Q: What does PBEsol give for YAgS2 (yttrium silver sulfide) (C2, no. 5)?
A: The hole eff. mass (directional harmonic avg.) is 0.588 m0, the polycrystalline shear modulus in the Voigt-Reuss-Hill approximation is 27.38 GPa, the Young's modulus E in the Hill approximation is 73.33 GPa, the ν_VRH is 0.339 and the longitudinal wave velocity of the polycrystalline aggregate is 4.698 km s⁻¹.

Task: estimate the PBEsol result for Y2NBr3 (C2/m, no. 12).
Answer: hole eff. mass (directional harmonic avg.) 2.787 m0

Task: estimate the PBEsol result for In2AlGa2P4As (Cm, no. 8).
Answer: hole eff. mass (directional harmonic avg.) 0.330 m0 and alloy formation enthalpy from the Imm2 parent compounds In2Al3P4As and In2Ga3P4As -0.994 meV atom⁻¹

Q: What does PBEsol give for MgCdZn2TeSe3 (Pm, no. 6) (remark: doubtful: the gap is so narrow that the bands may be inverted)?
A: The hole eff. mass (directional harmonic avg.) is 0.229 m0.

Q: What does SCAN give for LaAlNb2O8 (lanthanum aluminum niobium oxide) (P2, no. 3) (remark: doubtful)?
A: The hole eff. mass (directional harmonic avg.) is 1.322 m0.

Task: estimate the r2SCAN result for Au2CdO4 (gold cadmium oxide) (I41/a, no. 88).
Answer: hole eff. mass (directional harmonic avg.) 2.126 m0

Task: estimate the r2SCAN+D3(BJ)-ATM result for LuCuO3 (lutetium copper oxide) (Pnma, no. 62) (remark: doubtful).
Answer: hole eff. mass (directional harmonic avg.) 2.734 m0

Task: estimate the PBEsol result for RbKMgH4 (rubidium potassium magnesium hydride) (I4mm, no. 107) (remark: doubtful).
Answer: hole eff. mass (directional harmonic avg.) 1.409 m0

Q: What does r2SCAN+D3(BJ) give for a two-dimensional (2D) nanosheet of Sn2ZnO3 (tin zinc oxide) (Pmn21, no. 31) (2-layer stack)?
A: The hole eff. mass (directional harmonic avg.) is 1.716 m0.

Task: estimate the vdW-DF-cx result for KIBr2 (R-3m, no. 166).
Answer: hole eff. mass (directional harmonic avg.) 2.060 m0

Q: What does r2SCAN give for a two-dimensional (2D) nanosheet of MnC2O6 (R-3, no. 148) (1L)?
A: The hole eff. mass (directional harmonic avg.) is 1.460 m0 and the largest on-site spin moment is 2.699 μ_B.

Task: estimate the r2SCAN+D3(BJ) result for SiSbSe3 (R-3, no. 148).
Answer: hole eff. mass (directional harmonic avg.) 0.579 m0, polycrystalline shear modulus in the Voigt-Reuss-Hill approximation 14.86 GPa, Young's modulus E in the Hill approximation 38.03 GPa, c11 81.70 GPa, c12 31.37 GPa and c13 11.37 GPa